ordered Ba₀.₇₅Ca₀.₂₅O in Pm3̄m by DFT (PBEsol) => bulk modulus B 83 GPa
HfTlS₂Cl in P2₁/m by MACE-MPA-0 (machine-learned potential) => bulk modulus B 27 GPa
cubic antiperovskite Sr₃NBi by PET-MAD-S 1.6 (machine-learned potential) => bulk modulus B 45 GPa
Nb₄Ta₃C₇ in R3̄m by DFT (PBEsol) => bulk modulus B 330 GPa
PdRb₂BrCl₂I in Amm2 by DFT (PBEsol) => bulk modulus B 11 GPa
Au₃PdLu in Cm by PET-OMat-S (machine-learned potential) => bulk modulus B 122 GPa
Zr10Ga6C in P-31m by DFT (PBEsol) => bulk modulus B 119 GPa
GaCuTi₄N₂ in P6̄m2 by DFT (PBEsol) => bulk modulus B 170 GPa
WV2IrO8 in Imm2 by DFT (PBEsol) => bulk modulus B 238 GPa
NiFe₂Mn in P3m1 by MACE-MPA-0 (machine-learned potential) => bulk modulus B 141 GPa
Cd₅Zn₃Hg₂S₄Se₆ in Cm by PET-OMAD-S (machine-learned potential) => bulk modulus B 57 GPa
Al₂ZnO₄ in Cmcm by DFT (PBEsol) => bulk modulus B 217 GPa [observed: Al2ZnO4 (spinel, Fd-3m): bulk modulus 207 GPa (single crystal, 298 K, adiabatic, Brillouin scattering)]
Al₃Ni₂IrY₃ in P6̄2m by SevenNet-0 (machine-learned potential) => bulk modulus B 94 GPa
AuAgIr₂Ti₈ in I4/mmm by MACE-MPA-0 (machine-learned potential) => bulk modulus B 158 GPa
Cu₅Pt₆W in Cmmm by SevenNet-l3i5 (machine-learned potential) => bulk modulus B 192 GPa
SnHfSe₄ in P1̄ by rVV10 (remark: doubtful: it relaxed to a cell whose proportions differ from the given one's by over 8%) => bulk modulus B 34 GPa
AuPt in Pmmn by DFT (PBEsol) => bulk modulus B 224 GPa
PtPd₃K₄Rb₂Cs₂Te₈ in P1 by MACE-MPA-0 (machine-learned potential) => bulk modulus B 21 GPa
HgK₂SeTe in P2₁/m by DFT (PBEsol) => bulk modulus B 15 GPa
Co₂Fe₃CrY₂C₂ in Fmmm by DFT (PBEsol) => bulk modulus B 171 GPa
Al₄Ni₂TaTi in Pmm2 by DFT (r2SCAN) => bulk modulus B 150 GPa
Ti5AuIn4 in P4/mmm by PET-MAD-S 1.6 (machine-learned potential) => bulk modulus B 97 GPa
Mg₅Sr in P6/mmm by DFT (PBEsol) => bulk modulus B 31 GPa
ZnCd₃Te₃Se in Cm by DFT (PBEsol) => bulk modulus B 47 GPa